{"formula": "K4CdAs2", "sg": "R-3m", "case": "Sr substituting for K (10-fold site), 1 in 16", "xc": "PBEsol", "substitutional energy [eV]": -0.39}
{"formula": "MoSi2-type Hf2Cu", "case": "zirconium dopant on a hafnium site (Zr_Hf), site fraction 1/18", "xc": "PBEsol", "remark": "doubtful: it includes the strain energy of another functional's geometry", "substitutional energy [eV]": 0.03}